Within DFT-PBEsol, Pb2Sn6Se7S in Cm is found to have an E_form of -0.46 eV per atom.
Within DFT-r2SCAN, monoclinic CoPtNi6Si8 in Pm, #6 is found to have a near-Fermi-level density of states (DOS, window half-width ≈ 0.4 eV) of 0.265 states/eV per atom.
hexagonal SrCaNI in P63mc, #186 was studied in DFT-HSE06, where its D_calc equals 4.489 g/cc, its average distance from each atom to its closest neighbor equals 2.753 Å, its cell length a equals 3.899 Å, its lattice parameter c equals 15.09 Å and its smallest separation between any calcium atom and another atom equals 2.540 Å.
Within mBJ, rhombohedral Al4C3 in R-3m, #166 is found to have a hole effective mass mh* harmonically averaged over directions of 0.782 mₑ.
Within OFR2, SnHfMoS6 in P3m1 (at 4 GPa) is found to have a theoretical energy band gap of 0.00 eV.
Within DFT-PBEsol, rhombohedral InGa6N4As3 in R3m, #160 (ε_biax = -1% in the (0001) plane) is found to have an atomic volume of 16.2 A^3/atom.
trigonal InB2NSb2 in P3m1, #156 was studied in DFT-PBEsol, where its near-Fermi-level density of states (DOS, window half-width ≈ 0.2 eV) equals 0.084 states/eV per atom, its G_VRH equals 58.68 GPa, its Young's modulus (Voigt–Reuss–Hill average) equals 146.7 GPa, its stiffness matrix element C11 equals 194.3 GPa, its stiffness matrix element C12 equals 59.35 GPa and its stiffness matrix element C13 equals 39.15 GPa.
Within DFT (LDA), tetragonal Ta2MnIn in P4/mmm, #123 (remark: doubtful) is found to have an average vF of 3.560 10⁵ m/s.
Within r2SCAN+D3(BJ), monoclinic AuCl3 in P21/c, #14 (under 4 GPa) is found to have a maximum distance from Au to its first-shell neighbors of 2.342 Å and a volume change of -15.63 %.
Within SevenNet-l3i5 (machine-learned potential), tetragonal Ta2Ni3 in P4/nmm, #129 (ε_biax = +1% in the (001) plane) is found to have a strain energy per atom of 1.606 meV atom⁻¹ and a half-trace of the in-plane stress tensor (compression negative) of 1.878 GPa.
Within DFT-PBEsol, rhombohedral SrSnTi2O6 in R3, #146 (constrained to the SrSnHf2O6 lattice) is found to have a stiffness matrix element C13 of 18.64 GPa, a stiffness matrix element C33 of 14.21 GPa, a stiffness matrix element C44 of 23.59 GPa, a Hill-averaged Poisson ratio of 0.215, a longitudinal wave speed cL in a polycrystal of 3.710 km s⁻¹ and a polycrystalline shear wave velocity of 2.234 km s⁻¹.
Within DFT-r2SCAN, trigonal Zr3TiSb2As2 in P-3m1, #164 (P3m1 atomic arrangement with 5% mixed pairs) (remark: doubtful: a label or description may not fit the structure that was computed) is found to have an E_form of -1.06 eV per atom.